Calculated properties

According to HSE12s+SOC, a (110) slab of Li₂MgIn (Fm3̄m) (t_film = 14.1 Å) has a work function Φ of 3.8 eV.
At the HISS level, a (101̄0) slab of Y₃Rh₂Au₃ (P6̄2m) (t_film = 18.5 Å) shows a work function Φ of 3.3 eV.
At the DFT-r2SCAN level, a (100) slab of Sc₂Zn₂Al (P4/mbm) (t_film = 10.1 Å) shows a work function Φ of 3.4 eV.
At the DFT-r2SCAN level, a (101̄0) thin film of Ca₆AuSb₂ (slab thickness of about 14 Å, indexed in the ordered cell, Ca atoms nearest the surface replaced with Sr) shows a work function Φ of 2.3 eV.
At the r2SCAN+rVV10 level, a (100) slab of NbFeNiGa (I4̄m2) (t_film = 7.7 Å) shows a work function Φ of 4.4 eV.
According to BEEF-vdW, a (112̄0) slab of VMoC (P3m1) (t_film = 7.4 Å) has a work function Φ of 4.1 eV.
According to DFT-r2SCAN, a (0001) slab of Ti₆Al₂O (P3̄m1) (t_film = 9.3 Å) has a work function Φ of 4.5 eV.
According to DFT (LDA), a (112̄0) slab of ordered Zr₀.₇₅Ti₀.₂₅As (P3m1) (t_film = 9.3 Å) has a work function Φ of 4.2 eV.
According to HISS, a (0001) slab of RhCu₃Ga₃ (P6₃/m) (t_film = 4.1 Å) has a work function Φ of 4.5 eV.
At the DFT-r2SCAN level, a (112̄0) slab of Zr₂S (P3̄m1) (t_film = 7.0 Å) shows a work function Φ of 3.3 eV.
According to TASK, the (10-10) surface of Ta2NiAl3 (P63/mmc) (13.2 Å film) has a work function Φ of 4.0 eV.
According to DFT-r2SCAN, a (100) slab of In₂Sn₅ (Immm) (t_film = 6.7 Å) has a work function Φ of 4.1 eV.
According to DFT-HSE06, the (100) surface of In5As2Sb3 (C2/m) (11.9 Å film) has a work function Φ of 4.4 eV.
At the BEEF-vdW level, a (010) film of PtAg3 (about 8 Å thick ({110} on the underlying cubic axes)) shows a work function Φ of 4.7 eV.
Experiment gives Li (bcc, Im-3m) a work function of 2.93 eV (298 K). At the r2SCAN+D4 level, a (0001) slab of 9R Li (t_film = 5.0 Å) (remark: doubtful) shows a work function Φ of 3.5 eV.
At the DFT (LDA) level, the (110) surface of Mg4Sc3Ag (P4/mmm) (9.8 Å film) shows a work function Φ of 3.3 eV.
At the DFT-HSE06 level, a (101̄1) slab of La₂Pd₆Zn (P3̄m1) (t_film = 7.6 Å) shows a work function Φ of 2.8 eV.
According to DFT-r2SCAN, a (101̄0) slab of Sc₃RhIn₃Sn₂ (P6̄2m) (t_film = 6.3 Å) has a work function Φ of 4.1 eV.
At the MGGAC level, a (100) slab of Ca₂PdH₄ (I4/mmm) (t_film = 5.3 Å) shows a work function Φ of 3.5 eV.
According to r2SCAN+SOC, a (110) slab of CaRu₂Ga₃ (Cmcm) (t_film = 12.1 Å) has a work function Φ of 3.8 eV.
According to r2SCAN+SOC, a (110) slab of MoPt₃ (Pmmm) (t_film = 4.5 Å) has a work function Φ of 5.3 eV.
At the DFT-PBEsol level, the (110) surface of MnBiO4 (I41/amd) (5.1 Å film) shows a work function Φ of 5.4 eV.
At the DFT-r2SCAN level, the (010) surface of Ta3Mo (P21/m) (9.2 Å film) shows a work function Φ of 4.8 eV.
At the DFT-PBEsol level, a (110) slab of BaGa₂Si₂ (Cmcm) (t_film = 11.9 Å) shows a work function Φ of 3.1 eV.